Calculated properties

According to rev-vdW-DF2, SnPt3S8 (C2/m) (+2.4% biaxial strain in the (100) plane, other dimensions held) has a CBM effective mass of 0.39 m_e.
At the TASK level, orthorhombic Cs4Au2AsP (#38) (-1.6% uniaxial strain along [100]) shows a CBM effective mass of 0.43 m_e.